DFT results

With RPBE, we obtain for copper at the Σ3 (112)[1-10] symmetric tilt grain boundary in fcc rhodium (0.71 nm² per solute atom) (remark: the same calculation in r2SCAN missed its lab check) a minimum segregation energy over all sites, relative to a substitutional site in bulk Rh (negative if bound) of -0.12 eV.